Computed values

compound & system & method & remark & result \\
\hline
hydroxylated α-cristobalite SiO$_2$(101) with 4.9 single silanols per nm² & reaction O-HfBr3* + H2S → O-HfBr2(SH)* + HBr (co-reactant's ligand exchange; following O-H* + HfBr4 → O-HfBr3* + HBr; the grafted Hf is bonded to one O and one OH of the surface), 1.63 nm² cell & transition-state theory on HSE06-D3(BJ)//r²SCAN+rVV10 & r2SCAN+rVV10 missed its lab check on barriers; the products lie above the transition state & log10 of the number of barrier crossings per second per free site from the gas at 1 Torr, 100 °C -4.7; log10 of the number of barrier crossings per second per free site from the gas at 1 Torr, 200 °C -3.4; log10 of the number of barrier crossings per second per free site from the gas at 1 Torr, 300 °C -2.6; log10 of the number of barrier crossings per second per free site from the gas at 1 Torr, 400 °C -1.9; log₁₀ of the first-order rate constant for reaction from the adsorbed state, in s⁻¹, at 100 °C -0.4; log₁₀ of the first-order rate constant for reaction from the adsorbed state, in s⁻¹, at 200 °C 2.1 \\
Cl-terminated Si(100)-(2×1) (one Cl per dimer atom) & etch step (*Si)2(*SiCl)SiCl + HCl(g) → (*Si)2SiCl2 + *SiHCl (HCl breaking the Si-Si dimer bond; biaxially strained by -2%), 1.14 nm² cell & transition-state theory on r²SCAN+rVV10 & this method missed its lab check on barriers & decadic logarithm of the barrier-crossing frequency per vacant site in s⁻¹ from the gas at 1 Torr and 25 °C -24.9; decadic logarithm of the barrier-crossing frequency per vacant site in s⁻¹ from the gas at 1 Torr and 250 °C -13.2; decadic logarithm of the barrier-crossing frequency per vacant site in s⁻¹ from the gas at 1 Torr and 600 °C -6.8; base-10 logarithm of the first-order rate constant in s⁻¹ for reaction of the adsorbed reactant at 25 °C -19.0; base-10 logarithm of the first-order rate constant in s⁻¹ for reaction of the adsorbed reactant at 250 °C -6.4 \\